At the DFT (PBEsol) level, the band of the umbrella of CH3 bonded to N (3 modes per cell) at the reacting site after the step N-H* + Hf(NEtMe)4 → N-Hf(NEtMe)3* + HNEtMe on β-Si$_{3}$N$_{4}$(0001) with NH$_{2}$ and NH coverages of 6.0 and 6.0 nm⁻² (1.5 nm² supercell) (remark: not checked against measurements; the product may have lower forms) shows an I$_{IR}$ per cell (E ⊥ surface) of 0.5 km/mol. At the DFT (PBEsol) level, the band of the bend of SiH bonded to three Si (4 modes per cell) at the reacting site before the step BH3(g) → BH2* + H* (at two bonded surface atoms (bare Si and bare Si)) on H/Si(110) (H-capped everywhere but the reacting site) (1.3 nm² supercell) (remark: not checked against measurements) shows an I$_{IR}$ per cell (E ⊥ surface) of 1.5 km/mol. According to r²SCAN+rVV10, the band of the O-H stretch of weakly hydrogen-bonded OH bonded to two Al (the higher in wavenumber of 2 such; one mode per cell) at the reacting site after the step O-H* + SiMe2(NMe2)2 → O-SiMe2(NMe2)* + HNMe2 on α-Al$_{2}$O$_{3}$(0001) (hydroxylated, bridging OH: 15.3 nm⁻²) (1.4 nm² supercell) (remark: not checked against measurements; the product may have lower forms) has an I$_{IR}$ per cell (E ⊥ surface) of 38 km/mol. At the DFT (PBEsol) level, the band of the bend of OH bonded to Si (the 2nd highest in wavenumber of 3 such; one mode per cell) at the reacting site after the step O-H* + HfCp(NMe2)3 → O-Hf(C5H5)(NMe2)2* + HNMe2 on hydroxylated α-cristobalite SiO$_{2}$(101) (single silanols, 4.9 OH/nm²) (1.6 nm² supercell) (remark: not checked against measurements; the product may have lower forms) shows an I$_{IR}$ per cell (E ⊥ surface) of 46 km/mol.